TaWS3Te (space group P3m1) was studied in optB88-vdW, where its DOS within ~0.2 eV of E<sub>F</sub> equals 0.435 states/eV per atom. A sheet of Cr2PbGeI2 was studied in DFT-PBE, where its E<sub>f</sub> equals 0.07 eV atom⁻¹.